r2SCAN+U run on BaMn₂O(AsO₄)₂ (C2, monoclinic) finished: formation enthalpy = -1.99 eV atom⁻¹
r2SCAN run on pyrochlore Y₂Zr₂O₇ finished: formation enthalpy = -3.79 eV atom⁻¹ [experiment: Y2Zr2O7 (Fm-3m): formation enthalpy = -3.8838 eV/atom (298 K)]
HSEsol run on Ba₂SbCl (R3̄m, rhombohedral) (remark: without LO-TO splitting) finished: maximum zone-center phonon frequency (no LO-TO splitting) = 125 cm^-1
r2SCAN run on NaCl-type SrO(100) surface finished: ionization potential (IP) = 3.75 eV
r2SCAN run on FeIr₄Al₅ (P4/mmm, tetragonal) finished: cell volume per atom = 13.0 Å³/atom
r2SCAN, from the Fermi surface run on LuPtSi₂ (Cmcm, orthorhombic) finished: ⟨ħω_p⟩ = 4.73 eV
r2SCAN run on CaZn₂ (Imma, orthorhombic) finished: density = 4.59 g/cm^3, E_hull (compound itself excluded from the hull) = -35 meV/atom, atomisation energy per atom = 1.99 eV atom⁻¹, electronic density of states at the Fermi level N(EF) = 0.46 per eV per atom
HSE06, of the electrons alone, at long wavelengths run on Ti₃SnO₈ (P2, monoclinic) finished: optical birefringence = 0.138, index of refraction (n) = 2.301
AMSET without the carriers' screening of phonons (r2SCAN's bands fitted to HSE06's, with spin-orbit coupling) run on AgCd₂GaSe₂S₂ (Cm, monoclinic) finished: relative contribution of polar optical phonons to hole scattering in the pure crystal at 600 K = 93 %, AMSET peak σS² along the most favorable axis divided by σS² along the least favorable axis at equal p-type doping and 600 K = 7.9, p-type PF_max (AMSET, best axis, 600 K) = 8.9 μW/(cm K²), hole conductivity σp from AMSET (10¹⁹ holes/cm³, 600 K) = 14 S/cm, μp from AMSET at 600 K and 10¹⁹ holes/cm³ = 8 cm²/(V s)
r2SCAN+rVV10 run on ZnIn2SnAs4 (I-42m) finished: compression modulus = 62 GPa
PBEsol run on W₂Fe₃P (P6₃/mmc, hexagonal) (remark: the magnetic order is undecided) finished: net spin moment = 0.36 Bohr magnetons per atom
r2SCAN run on Mn2FeAl3 (P4/mmm) finished: net spin moment = 0.50 Bohr magnetons per atom
HSE06 run on Zn2GaO2N (P63mc) finished: calculated bandgap = 2.46 eV
HSE06 run on Sc2TiO5 (Cmcm), temperature: 300 finished: largest principal value of the lattice thermal conductivity tensor at room temperature (HSE06, phonon BTE) = 9.74 W m-1 K-1, isotropic average of κl at room temperature in the absence of isotopic disorder (HSE06 Boltzmann transport calculation) = 9.39 W m-1 K-1, fractional four-phonon scattering rate Γ4/Γ_tot of heat-carrying phonons at room temperature from the HSE06 Boltzmann transport equation (BTE) = 7.3 %, κ-weighted median phonon MFP (HSE06, BTE, 300 K) = 40.4 nm, a-axis lattice thermal conductivity at room temperature (BTE, HSE06) = 9.71 W m-1 K-1, κL along b at room temperature (BTE, HSE06) = 8.67 W m-1 K-1
the bands' velocities (r2SCAN, with PBEsol's spin-orbit correction) run on Hf₂Mo₂C₃ (C2/m, monoclinic) finished: bare plasma frequency from the r2SCAN functional, after any correction for spin-orbit effects = 4.13 eV
r2SCAN run on TaFeB(101̄0) surface (P6̄2m, hexagonal) finished: surface energy = 3.49 J/m2
r2SCAN run on TlGaTe₂ (I4/mcm, tetragonal) finished: static dielectric constant = 40.1
r2SCAN run on Ag₂CuSbTe₄(102) surface (I4̄2m, tetragonal) finished: surface energy = 0.22 J/m2
full matrix elements in PBEsol, on HSE06's bands run on NaScTe₂ (R3̄m, rhombohedral) (remark: not converged) finished: hole mobility calculated with full matrix elements = 120 cm²/(V s)
r2SCAN run on Zr₃Rh (I4̄2m, tetragonal) finished: formation enthalpy = -0.44 eV atom⁻¹
HSE06 run on RbAlP (C2/m) finished: calculated bandgap = 1.17 eV
r2SCAN run on YZnAlGe₂(101̄1) surface (P3m1, trigonal) finished: surface energy = 0.72 J/m2
HSE06 run on LiCaBi (Pnma, orthorhombic) finished: cell volume per atom = 26.0 Å³/atom
r2SCAN run on Cs₂CuO₂ (I4/mmm, tetragonal) finished: O EFG Vzz = 1.08 10²¹ V/m², field-gradient asymmetry (Vxx − Vyy)/Vzz at the O nucleus = 0.00, magnitude of e²qQ/h for ¹⁷O = 0.667 MHz